Formula	Space group	System	Method	Remark	Result
chalcopyrite SnBeAs2	-	(110)-oriented surface	RPBE	-	adsorption energy of atomic hydrogen at the GGA-RPBE level -0.19 eV
La2Ni3IrGe4	P4mm	(103) surface, no spin	r²SCAN	-	surface formation energy 1.27 J m⁻²
LaRu3B2	P6/mmm	-	r²SCAN	-	shear elastic modulus 103 GPa; Young's modulus E 268 GPa
NaTlBaO3	Cc	-	r²SCAN	-	shear elastic modulus 30 GPa; Young's modulus E 80 GPa
Heusler SnTiPd2	-	-	r²SCAN	-	V/N 16.5 Å³/atom
rhombohedral Hf2Te3	R-3	-	r2SCAN+rVV10	-	density 8.91 g/cm³; formation energy ΔE_cp relative to the most competing phases 11 meV atom⁻¹; E_coh 5.08 eV atom⁻¹; total DOS at the Fermi energy 0.37 per eV per atom
orthorhombic Mo3Gd2O12	-	Li interstitial (Li_i)	r²SCAN	may include the filling of a band	binding energy E_b of one inserted Li atom 1.00 eV; insertion voltage V_ins (one Li atom added) 1.00 V
tetragonal SnMg2SiAs4	I-4	-	r2SCAN+rVV10	-	magnetization M 0.00 μB per atom